We ran r2SCAN on monoclinic AlNbO₄ (P2/c, no. 13) and found that its average distance between Al and its 6 nearest neighbours is 1.913 Å.